Computed values

- Ir$_2$Si$_3$ in P6$_3$/mmc: r²SCAN heat of formation -0.57 eV/atom
- CoIr in Pnma: r²SCAN heat of formation 0.05 eV/atom
- CaReSiO$_5$ in C2/c: r²SCAN heat of formation -2.59 eV/atom
- Ga$_2$V$_3$S$_6$ in P$\bar{3}$m1: r²SCAN shear modulus G 21 GPa, E-modulus 53 GPa